First-principles data

r²SCAN gives ErTl (Pm-3m) an absorption of a small sphere in water (400 to 700 nm) of 15 μm²/μm³ and an absorption of a small sphere in water (700 to 1350 nm) of 4.3 μm²/μm³.